DFT results

1. MnFe₃Ni₈ (Fmmm): MEAM (force field) lowest optical phonon frequency at Γ (imaginary shown as negative) 86.07 1/cm
2. HfCr₄Ga₃ (P4/mmm): PET-OMat-S (machine-learned potential) lowest optical phonon frequency at Γ (imaginary shown as negative) 77.77 1/cm
3. Fe₅Co₄Pt (P4/mmm): MACE-MPA-0 (machine-learned potential) lowest optical phonon frequency at Γ (imaginary shown as negative) 66.40 1/cm
4. Co5Pt4Ni (Pmmm): PBEsol lowest optical phonon frequency at Γ (imaginary shown as negative) 51.22 1/cm
5. SrPtNi₄ (P6̄m2): SevenNet-l3i5 (machine-learned potential) lowest optical phonon frequency at Γ (imaginary shown as negative) 90.35 1/cm
6. NiPt2Cu4 (R3m): SevenNet-0 (machine-learned potential) lowest optical phonon frequency at Γ (imaginary shown as negative) 19.69 1/cm
7. Ag2CuAl2 (C2/m): PET-OMat-S (machine-learned potential) lowest optical phonon frequency at Γ (imaginary shown as negative) 75.70 1/cm
8. carbon disulfide (CS₂) (P4₂/mnm): HSE06+D3 lowest optical phonon frequency at Γ (imaginary shown as negative) 37.24 1/cm
9. Ti₂V₂C₃ (R3̄m): PBEsol lowest optical phonon frequency at Γ (imaginary shown as negative) 115.7 1/cm
10. Mn₃Fe₃PtNi (P4mm): PET-OMat-S (machine-learned potential) lowest optical phonon frequency at Γ (imaginary shown as negative) 111.8 1/cm
11. Ga₃B₃As₄Sb₂ (P3m1): MACE-MPA-0 (machine-learned potential) lowest optical phonon frequency at Γ (imaginary shown as negative) 33.06 1/cm
12. rubidium hexafluorouranate(IV) (Rb₂UF₆) (P6̄2m): r2SCAN (remark: doubtful) lowest optical phonon frequency at Γ (imaginary shown as negative) 55.83 1/cm